Calculated properties

| formula | symmetry | theory | remark | result |
|---|---|---|---|---|
| MgPdCuSi | F-43m | GAM | - | V/N 13.6 Å^3/atom |
| Ag2 Au2 Sb1 Sn1 | #107 | SevenNet-l3i5 (machine-learned potential) | - | lowest zone-center optical phonon frequency (negative if imaginary) 34.46 cm-1 |
| Bi1 In2 S6 Sb1 | #31 | RS-DDH | - | theoretical band gap 2.32 eV |
| Ca6MgCd3Al2 | I4mm | DFT (PBEsol) | without LO-TO splitting | ω_max(Γ) 221 cm-1 |